{"compound": "germanium", "system": "defect pair of a substitutional bismuth impurity and a substitutional tin impurity (BiGe–SnGe), at the measured lattice, charge +1, atom: Sn with 3 Ge at 2.57 Å and 1 Bi at 2.81 Å, part of the defect", "method": "HSE06 ΔSCF on r2SCAN geometries", "remark": "such values missed their lab check, which had only other elements; one k-point can split like atoms by about 0.3 eV", "Sn 3d core-level binding energy shift relative to substitutional Sn on the Ge site in charge state 0 [eV]": 0.38}
{"compound": "carbon", "space_group": "Fd-3m", "system": "defect pair of a substitutional magnesium impurity and a substitutional tin impurity (MgC–SnC), charge 0, atom: Sn with 6 C at 1.97 to 2.32 Å and 1 Mg at 2.26 Å, part of the defect", "method": "HSE06 ΔSCF on r2SCAN geometries", "remark": "such values missed their lab check, which had only other elements; one k-point can split like atoms by about 0.3 eV", "Sn 3d core-level binding energy shift relative to substitutional Sn on the C site in charge state 0 [eV]": -0.06}